Computed values

Crystal	Case	Method	Remark	in-plane optical dielectric constant (perpendicular to c)	Extraordinary component of the high-frequency dielectric tensor, E ∥ c
wurtzite ZnO alloyed with Li and Sc at 16.7% and 16.7% of the cation sites, respectively	0 GPa, Zn₃₂Li₈Sc₈O₄₈ quasirandom supercell, single configuration	LDA	the same calculation in r2SCAN+rVV10 missed its lab check	4.30	4.39
wz-GaN with a cation-site Sc concentration of 16.7%	film orientation (0001), 0% biaxial strain, Ga₄₀Sc₈N₄₈ simulation cell, one quasi-random structure	LDA	the same calculation in r2SCAN+rVV10 missed its lab check	5.92	6.10
wurtzite GaN doped with Mg on 6.25% of cation sites and charge-compensated by vacancies on 2.08% of the N sites	0 GPa, Ga₄₅Mg₃N₄₇ quasirandom supercell, single configuration	HSE06	the same calculation in r2SCAN+rVV10 missed its lab check	5.08	5.27
wurtzite GaN alloyed with Ca and Nb at 16.7% and 8.33% of the cation sites, respectively	0 GPa, Ga₃₆Ca₈Nb₄N₄₈ quasirandom supercell, single configuration	PBEsol	the same calculation in r2SCAN+rVV10 missed its lab check	6.48	6.61